First-principles data

With r2SCAN molecular dynamics, we obtain for the recoil ejection of HfBr from the surface of hydroxylated monoclinic HfO2(001), with 7.6 bridging OH per nm², then modified (OH replaced by Br: 5.7 per nm²) (outward-normal kick to the whole HfBr group incl. shared ligands, 4 Hf-O, 1 Hf-Br and 1 Br-Hf bonds to the surface, Hf 2.67 Å below the highest atom, 1.06 nm² cell, 0 K, one trajectory, 15.82 eV recoil, departing fragment = kicked atoms plus ligands that stayed on them, minus any that broke away) (remark: may be off, as the trajectory didn't conserve energy well) a kinetic energy associated with the fragment's normal velocity at 167.8 fs of 1.88 eV, a kinetic energy associated with the fragment's normal velocity at 214.3 fs of 1.27 eV, a kinetic energy associated with the fragment's normal velocity at 274.3 fs of 0.76 eV, a kinetic energy associated with the fragment's normal velocity at 332.8 fs of 0.84 eV, a kinetic energy associated with the fragment's normal velocity at 424.3 fs of 0.64 eV and a kinetic energy associated with the fragment's normal velocity at 487.3 fs of 0.56 eV. With r2SCAN+rVV10 on rescaled rev-vdW-DF2 geometries, we obtain for the sulfur atom adsorbed on the (10-10) surface of ruthenium (1.4 S/nm², most stable site) (remark: the same calculation in rev-vdW-DF2 missed its lab check on pure metals) a binding energy of S on the surface with respect to gaseous H2S − H2 (negative when exothermic) of -2.89 eV. With DFT (r2SCAN), we obtain for Si on Mo's site paired with one Mo vacancy in MoSi2 (space group I4/mmm) (remark: this method missed its lab check on diffusion in compounds; a lower path may exist) an activation energy for migration within the ab plane of 4.42 eV, an Em (⊥ c) from the lowest metastable minimum on the path of 4.06 eV and an activation energy for migration along [001] of 6.59 eV. Calculations on an isolated Sb adatom on clean β-Mo2N(001) with rev-vdW-DF2 (remark: not checked against measurements) yield an adsorption energy referenced to the isolated gas-phase atom (negative if bound) of -4.675 eV. Calculations on a Zn atom (bonded to 4 O; to 5 O without the defect; 3.82 Å from the defect) at an O vacancy (charge 0; the missing O was bonded to 4 Zn; nearest metals Zn at 1.2 Å, Zn at 1.5 Å, Zn at 2.6 Å, Zn at 3.0 Å and Zn at 3.0 Å) in a-InZnO (In:Zn = 1:3) with LAK on r2SCAN geometries (remark: such values missed their lab check; a learned potential made the glass; it may ionize in a larger cell; includes a lasting rearrangement of the glass) yield a QCC C_Q for Zn-67 of -23.0 MHz. Calculations on the gas-phase protolysis PtF6 + H2O2 → Pt(OOH)F5 + HF with PW6B95-D3(BJ)//ωB97X-D3(BJ) (remark: the same calculation in ωB97M-V missed its lab check on activation energies; strong spin-orbit coupling is left out) yield a H(TS) − H(separated reactants) at 298 K on the triplet (S = 1) surface of -103.4 kJ/mol. With binary-encounter-Bethe (BEB) theory on G0W0 levels//ωB97X-D3(BJ), we obtain for gaseous dmae (name: 2-dimethylaminoethoxyl radical) (remark: this method missed its lab check) a maximum total ionisation cross section by electron impact of 15.6 Å². Calculations on ML ZrS2 atop polar ML CuInP2Se6 (√3×√3 on 1×1 cells, rotated by 30°, the polar layer strained to fit) with r2SCAN+rVV10 (remark: not checked against measurements) yield a CuInP2Se6 layer biaxial strain of -0.74 %, an absolute electrostatic potential step across an isolated CuInP2Se6 layer on this lattice of 0.375 V and a ZrS2 layer biaxial strain of 0.00 %.